Simulation summary

Within DFT-r2SCAN, ScHfNbO6 [P-31c] is found to have a formation enthalpy of -3.39 eV per atom.
Within DFT-PBEsol, LiCuInAlTe$_4$ [I$\bar{4}$, no. 82] (uniaxial strain ε = +3% along [110]) (remark: doubtful) is found to have an average electronic part of the relative permittivity of 9.095 and a long-wavelength index of refraction (isotropic average) of 3.016.
CsHI2 [I4/mcm] was studied in PBEsol+D3(BJ), where its volume per atom equals 37.7 Å3/atom.
Within DFT-HSE06, AgCd$_2$AlTe$_4$ [I$\bar{4}$2m, no. 121] (+3% biaxial strain parallel to (001)) is found to have a lattice parameter a of 6.671 Å, a lattice parameter c of 12.10 Å, a crystal density of 5.366 g/cm^3, an average nearest-neighbor distance ⟨d$_{NN}$⟩ of 2.723 Å, a shortest Cd–neighbor distance in the first coordination shell of 2.855 Å and a longest center-to-vertex distance in the Cd coordination polyhedron of 2.855 Å.